Calculated properties

ωB97X-V gives the transition state for gas-phase ligand exchange between Co(CH2CHCH2)(CO)3 and AlH(CH3)2 to give CoH(CO)3 and Al(CH2CHCH2)(CH3)2 (on the S = 0 spin surface) a distance between the Co and C atoms of the bond being broken of 2.06 Å, a Mayer bond order (MBO) of the Co–C bond being broken of 0.99, a distance between the Al and H atoms of the bond being broken of 1.63 Å, a Mayer bond order (MBO) of the Al–H bond being broken of 0.81, a forming Co–H bond length of 2.39 Å and a Mayer bond order (MBO) of the Co–H bond being formed of 0.09.